First-principles data

Within PBEsol, a neutral As vacancy (site 1 of 3) in Ga3B3NAs5 [P2] (24-atom cell) is found to have a computed energy of the lowest unoccupied state relative to the highest occupied state of 0.000 eV.
Sr substituting for Ca (next to 10 Ag and 8 Zn) in Ca2Ag5Zn5 [Pmmm] (1 in 4) was studied in HSE06 (remark: doubtful: it includes the strain energy of another functional's geometry), where its substitution energy E_sub equals 0.03 eV.
A neutral native Hf interstitial in BaHf4S8 [R-3m] (26-atom cell, from the pure elements) was studied in r2SCAN, where its energy of formation equals 1.89 eV.
Within HSE06, substitutional Ga on the In site (site 2 of 2) in KInBr3 [P-3] (1 in 8) is found to have a substitution energy E_sub of 0.10 eV.
Within LAK, a neutral Ge vacancy (next to 1 Ge and 3 Si) in GeSi2 [Amm2] (36-atom cell) is found to have a computed energy of the lowest unoccupied state relative to the highest occupied state of 0.000 eV.
Within PBEsol, Ba2SrCaTi4O12 [I4mm] is found to have a highest Γ-point phonon frequency of the simulation cell of 814.4 1/cm.
ZrIn3 (100) [I4/mmm] (8.4 Å film) was studied in r2SCAN, where its computed Eg equals 0.00 eV.
Mg7CdRh4 [C2] (middle pair) was studied in LDA, where its density of states N(E) averaged over approximately EF ± 0.4 eV equals 0.404 states/eV per atom.
VIr2 [I41/amd] was studied in LDA, where its net magnetic moment μ equals 0.00 μB per atom.
Within LDA, substitutional B on the Ga site (site 2 of 2) in Ga3AlP2Sb2 [Cmm2] (1 in 12) is found to have a computed energy of the lowest unoccupied state relative to the highest occupied state of 0.163 eV.
Within r²SCAN+D3(BJ)-ATM, a neutral Te vacancy (site 6 of 9) in Sc2Bi3SbTe9 [P1] (30-atom cell) is found to have a computed maximum bandgap in the neighbourhood of the Fermi energy of 0.508 eV and a computed energy of the lowest unoccupied state relative to the highest occupied state of 0.508 eV.
Within r2SCAN, substitutional Ta on the Nb site (next to 2 Hf, 10 Nb and 2 Ti) in HfTiNb6 [Cmmm] (1 in 24) is found to have a substitution energy E_sub of 0.03 eV.
Within PET-OMat-S (machine-learned potential), Hf2BN [Cmcm] is found to have a formation energy per atom of -1.28 eV/atom.
Within r2SCAN, Ti4Ag3 (110) [I4/mmm] (4.1 Å film) is found to have a surface formation energy of 1.75 J/m².
TaW2Mo (110) [Fm-3m] (9.0 Å film) was studied in PBEsol, where its surface formation energy equals 3.30 J/m².
A free-standing 2D crystal of TiSn3S7Se [Pm] (2 layers) was studied in r²SCAN+D3(BJ), where its computed Eg equals 0.46 eV.
Nb6CP2 (110) [C2/m] (12.7 Å film) was studied in r2SCAN, where its density of states N(E) averaged over approximately EF ± 0.2 eV equals 0.600 states/eV per atom.
Within r2SCAN, substitutional La on the Ba site (10-fold site) in BaIrO3 [C2/c] (1 in 6) is found to have an a-axis lattice constant of 5.712 Å, a b lattice parameter of 9.894 Å, a c of 14.39 Å, a mean dopant–neighbour distance over the 10 closest atoms of 2.721 Å and a volume change per atom of -0.843 %.
The (100) surface of In4AlAs5 [I-4] (4.7 Å film) was studied in r2SCAN (remark: doubtful), where its vacuum work function equals 4.39 eV.
HfZr4NbN6 [P3m1] was studied in HSE03, where its density of states N(E) averaged over approximately EF ± 0.4 eV equals 0.295 states/eV per atom.
Within BEEF-vdW, SrFeO6I [P312] (remark: not the ground state) is found to have a maximum local spin moment of 3.985 μ_B.
Within PBEsol, Pd4Au5 (100) [I4/mmm] (17.0 Å film) is found to have a vacuum work function of 4.98 eV.
A neutral N vacancy (next to 6 Nb) in Nb3V2C2N3 [P3m1] (40-atom cell, from the pure elements) was studied in PBEsol, where its energy of formation equals 3.46 eV.
Within MACE-MPA-0 (machine-learned potential), Y5SiSe4 [I4/m] is found to have an elastic stiffness constant C44 of 30.17 GPa, a Poisson's ratio (Voigt–Reuss–Hill average) of 0.247, a vL (polycrystal) of 4.871 km/s, a polycrystalline shear wave velocity of 2.823 km/s and an elastic-constant Debye temperature TD of 322.0 K.
Substitutional Hf on the Sb site in Rb3SbF6 [R3] (1 in 4) was studied in rVV10 (remark: doubtful: it includes the strain energy of another functional's geometry), where its substitution energy E_sub equals -4.47 eV.
Within SCAN+rVV10, a neutral Sb-on-Al antisite in Ga3AlPSb3 [Pmm2] (32-atom cell, from the pure elements) (remark: doubtful: it includes the strain energy of another functional's geometry) is found to have an energy of formation of 1.78 eV.
Within PBEsol, a neutral B interstitial in Y8Bi3SbTe4 [R-3m] (32-atom cell, from the pure elements) is found to have an energy of formation of 2.34 eV.
Within TM, Ti3Ni4Si4 [C2/m] is found to have a computed energy of the lowest unoccupied state relative to the highest occupied state of 0.000 eV.
Within r2SCAN, Ba2P [Fd-3m] is found to have an a-axis lattice constant of 13.39 Å, a mass density of 3.381 g/cc, a mean nearest-neighbour distance of 3.203 Å and a minimum interatomic distance of 3.203 Å.
Within rev-vdW-DF2, substitutional Nb on the Ru site in Ru2Al3 [I4/mmm] (1 in 10) (remark: doubtful: it includes the strain energy of another functional's geometry) is found to have a substitution energy E_sub of 1.59 eV.
Within r2SCAN, Hf4Ni7PdSn4 [P-43m] is found to have a mass density of 11.46 g/cc, a mean nearest-neighbour distance of 2.695 Å, an a-axis lattice constant of 6.275 Å, an average nearest-neighbor distance around Pd (CN = 8) of 2.760 Å and an average nearest-neighbor distance around Ni (CN = 8) of 2.711 Å.
Substitutional Hf on the Sr site in SrSnO3 [Imma] (1 in 8) was studied in PBEsol, where its substitution energy E_sub equals 1.67 eV.